Computed values

At the ωB97M-V/SMD//B3LYP-D4 with no outer waters level, the uncharged aqueous species [Te(H<sub>3</sub>SiO<sub>4</sub>)(OH)<sub>3</sub>] (seesaw, singlet, ligand bound by 1 O, protonated at O ×3; ligand, in any protonation state: silicate) shows an intrinsic atomic orbital (IAO) charge of the Te atom of 2.12 e, a H<sub>3</sub>SiO<sub>4</sub> ligand charge (IAO) of -0.63 e, a mean IAO partial charge on the OH ligands of -0.50 e and a q<sub>IAO</sub>(most positive H) of 0.428 e.